Task: estimate the r2SCAN result for the (100) surface of CaHfIr (P4/nmm) (4.5 Å film) (remark: doubtful).
Answer: D(E) averaged from about 0.2 eV below to about 0.2 eV above EF 0.781 states/eV per atom

Task: estimate the rVV10 result for intermetallic Mg2LaPd2 (I4/mmm, tetragonal).
Answer: D(E) averaged from about 0.2 eV below to about 0.2 eV above EF 0.480 states/eV per atom

Q: What does r2SCAN give for the (110) face of lanthanum zinc silicide (LaZnSi) (I41md, tetragonal) (6.0 Å thick film)?
A: The D(E) averaged from about 0.2 eV below to about 0.2 eV above EF is 0.535 states/eV per atom.

Task: estimate the r2SCAN result for substitutional antimony on the tellurium site (Sb_Te) in Sc2GeTe (R-3m, rhombohedral) (on 1 of 7 sublattice sites).
Answer: D(E) averaged from about 0.4 eV below to about 0.4 eV above EF 0.234 states/eV per atom

Q: What does PET-OMat-S (machine-learned potential) give for substitutional nickel on the copper site (Ni_Cu) in intermetallic Sr3Cu2Ga7 (C2/m, monoclinic) (on 1 of 6 sublattice sites)?
A: The substitution energy E_sub is -0.3 eV.

Task: estimate the SevenNet-l3i5 (machine-learned potential) result for substitutional boron on the carbon site (B_C) (site 6 of 6) in GeSiC3 (Cm, monoclinic) (on 1 of 18 sublattice sites).
Answer: substitution energy E_sub -1.6 eV

Q: What does r2SCAN give for intermetallic YCoGa (P31m, trigonal)?
A: The D(E) averaged from about 0.4 eV below to about 0.4 eV above EF is 0.830 states/eV per atom.

Task: estimate the PBEsol result for a neutral vacancy on the tellurium sublattice (V_Te) (site 3 of 7) in cadmium zinc telluride (CdZn6Te7) (R3m, rhombohedral) (42-atom supercell, elemental reference states).
Answer: formation energy E_f 3.3 eV

Task: estimate the MS1 result for intermetallic ScTaPd6 (P4/mmm, tetragonal).
Answer: D(E) averaged from about 0.4 eV below to about 0.4 eV above EF 0.429 states/eV per atom

Task: estimate the r2SCAN result for the (001) surface of YPdGa (Pnma) (11.3 Å film).
Answer: average nearest-neighbor distance ⟨dNN⟩ 2.655 Å, slab thickness d between the centres of the outermost atoms 10.07 Å and shortest interatomic contact 2.522 Å

Task: estimate the HSE06 result for barium gold silver germanide (BaAuAgGe2) (I-4m2, tetragonal).
Answer: D(E) averaged from about 0.2 eV below to about 0.2 eV above EF 0.305 states/eV per atom

Task: estimate the GAM result for MnNiSe3S (Cm).
Answer: D(E) averaged from about 0.4 eV below to about 0.4 eV above EF 0.476 states/eV per atom, near-EF spin polarization 7.52 % and maximum spin magnetic moment on a single atom 3.313 μ_B